Calculated properties

PBE+D3(BJ) predicts that the P_S defect (site 1 of 5) in trigonal Sn₃S₅Se in P3m1 (substitution level 1/20) has a lattice constant a of 3.720 Å, a lattice constant c of 17.16 Å, a mean distance from the doped site to its 3 nearest neighbours of 2.582 Å and a change in volume per atom of -1.348 %.